Computed values

formula	case	theory	remark	result
clean C54-TiSi$_2$(001) surface	reaction [C2H5O]* + Hf(NMe2)4 → NMe2* + [C2H5O]Hf(NMe2)3 (Hf(NMe2)4 = tetrakis(dimethylamido)hafnium) at a full inhibitor layer of ethanol (bound by EtOH → C2H5O* + H*; 5.1 per nm²), A = 1.57 nm² per cell	r2SCAN+rVV10	not checked against measurements; a surface atom is drawn up, over an unknown barrier; from a constrained structure, not a true saddle; includes a rearrangement of the surface; the slab has a lower form; the top may be a constrained point on the way into the layer	E$_{TS}$ relative to the separated reactants 0.38 eV
Si0.5Ge0.5(100)-(2×1), with one H on each dimer atom	reaction MoOCl4 → MoCl4* + O*, 1.22 nm² cell	HSE06-D3(BJ)//r2SCAN+rVV10	r2SCAN+rVV10 missed its lab check on barriers; a higher saddle may lie on the way; one random arrangement of the alloy; other bonds change too	E$_{TS}$ relative to the separated reactants -0.20 eV
bare TiN(100)	reaction Ru(EtCp)(NC4H4) → C11H12NRu* + H* (by C-H scission, on the surface's metal atoms; Ru(EtCp)(NC4H4) = (ethylcyclopentadienyl)(pyrrolyl)ruthenium) at a full inhibitor layer of bis(dimethylamino)dimethylsilane (bound by SiMe2(NMe2)2 → SiC4H12N* + C2H6N*; 1.1 per nm²), less one molecule per cell,, 1.78 nm² cell	rev-vdW-DF2//r2SCAN+rVV10	not checked against measurements	E$_{TS}$ relative to the separated reactants -0.51 eV; reaction barrier from the adsorbed state 1.83 eV; change in transition-state energy due to the inhibitor (inhibited − uninhibited, most favorable site on each) -0.22 eV
amorphous HfO$_2$ with 6.7 OH/nm²	reaction HfCl4 → HfCl3* + Cl* at a full inhibitor layer of dichlorodimethylsilane (bound by SiMe2Cl2 + H* → SiC2H6Cl* + HCl; 3.3 per nm²), A = 1.19 nm² per cell	r2SCAN+rVV10	not checked against measurements; an unconfirmed saddle; one patch of a glass that a learned potential made	E$_{TS}$ relative to the separated reactants 1.10 eV; reaction barrier from the adsorbed state 1.78 eV; change in transition-state energy due to the inhibitor (inhibited − uninhibited, most favorable site on each) 3.37 eV
bare Cu(111)	reaction HfCl4 → HfCl3* + Cl* at a full inhibitor layer of benzoic acid (bound by PhCOOH → C7H5O2* + ½ H2; 5.4 per nm²), less one molecule per cell,, 1.48 nm² cell	r2SCAN+rVV10	not checked against measurements; the inhibitors move aside, over an unknown barrier; the top may be a constrained point on the way into the layer	E$_{TS}$ relative to the separated reactants 0.64 eV; change in transition-state energy due to the inhibitor (inhibited − uninhibited, most favorable site on each) 1.75 eV
bare (110) face of molybdenum	reaction ZnEt2 → ZnEt* + Et* (ZnEt2 = diethylzinc) at a full inhibitor layer of butanethiol (bound by BuSH → C4H9S* + ½ H2; 5.9 per nm²), less one molecule per cell,, A = 1.54 nm² per cell	optB88-vdW//r2SCAN+rVV10	not checked against measurements; the top may be a constrained point on the way into the layer	E$_{TS}$ relative to the separated reactants 0.03 eV; change in transition-state energy due to the inhibitor (inhibited − uninhibited, most favorable site on each) 1.70 eV
wurtzite CoO(0001) with 5.7 bridging OH per nm² (a model of native cobalt oxide)	reaction Ru(tmm)(CO)3 → Ru(tmm)(CO)2* + CO (Ru(tmm)(CO)3 = tricarbonyl(trimethylenemethane)ruthenium) at a full inhibitor layer of ethanol (bound by EtOH + OH* → C2H5O* + H2O; 5.7 per nm²), A = 1.40 nm² per cell	r2SCAN+rVV10	not checked against measurements; from a constrained structure, not a true saddle; the inhibitors move aside, over an unknown barrier	E$_{TS}$ relative to the separated reactants 4.17 eV; reaction barrier from the adsorbed state 4.55 eV; change in transition-state energy due to the inhibitor (inhibited − uninhibited, most favorable site on each) 3.47 eV
bare (110) face of tungsten	reaction MoO2(acac)2 → C10H13MoO6* + H* (by C-H scission; MoO2(acac)2 = bis(acetylacetonato)dioxomolybdenum) at a full inhibitor layer of acetylacetone (enol) (bound by Hacac → C5H7O2* + ½ H2; 2.7 per nm²), A = 1.48 nm² per cell	r2SCAN+rVV10	not checked against measurements	E$_{TS}$ relative to the separated reactants 0.53 eV; reaction barrier from the adsorbed state 1.45 eV; change in transition-state energy due to the inhibitor (inhibited − uninhibited, most favorable site on each) 6.84 eV; adsorbed-product state energy with respect to the isolated reactants 0.12 eV
dried amorphous SiO2, with strained, exposed Si and 1.4 free OH per nm²	reaction O-[C3H9Si]* + HfCl4 → O-HfCl3* + [C3H9Si]Cl at a full inhibitor layer of (dimethylamino)trimethylsilane (bound by SiMe3(NMe2) → SiC3H9* + C2H6N*; 0.7 per nm²), 1.45 nm² cell	HSE06-D3(BJ)//r2SCAN+rVV10	not checked against measurements; one patch of a glass that a learned potential made; the slab has a lower form	E$_{TS}$ relative to the separated reactants 1.17 eV; reaction barrier from the adsorbed state 2.24 eV; adsorbed-product state energy with respect to the isolated reactants 0.29 eV; energy of the separated products relative to the separated reactants -0.03 eV
bare (0001) face of ruthenium	reaction [C4H9S]* + SiH2(NEt2)2 → NEt2* + [C4H9S]SiH2(NEt2) (SiH2(NEt2)2 = bis(diethylamino)silane) at a full inhibitor layer of butanethiol (bound by BuSH → C4H9S* + ½ H2; 5.7 per nm²), A = 1.57 nm² per cell	r2SCAN+rVV10	not checked against measurements; from a constrained structure, not a true saddle	E$_{TS}$ relative to the separated reactants 6.52 eV; reaction barrier from the adsorbed state 7.13 eV
bare Co(0001)	reaction C4H10O3P* + H2 → BuPO3H2 + H* at a full inhibitor layer of butylphosphonic acid (bound by BuPO3H2 → PC4H10O3* + ½ H2; 5.4 per nm²), 1.47 nm² cell	RPBE//r2SCAN+rVV10	r2SCAN+rVV10 missed its lab check on layers' densities and losses	E$_{TS}$ relative to the separated reactants 1.23 eV; greatest barrier out of a local minimum on the reaction path 0.59 eV; adsorbed-product state energy with respect to the isolated reactants 0.43 eV; energy of the separated products relative to the separated reactants -1.90 eV; desorption energy E$_{des}$ of the gas-phase product -2.33 eV
disordered RuO$_2$ on Ru(0001) with an OH density of 3.8 nm⁻² (ruthenium native-oxide model)	reaction [C6H5N]H* + Ru(EtCp)2 → [C6H5N]Ru(EtCp)* + EtCpH (Ru(EtCp)2 = bis(ethylcyclopentadienyl)ruthenium) at a full inhibitor layer of aniline (bound by aniline + OH* → C6H6N* + H2O; 3.8 per nm²), less one molecule per cell,, A = 1.57 nm² per cell	r2SCAN+rVV10	not checked against measurements; one patch of a glass that a learned potential made	E$_{TS}$ relative to the separated reactants 1.99 eV; reaction barrier from the adsorbed state 3.27 eV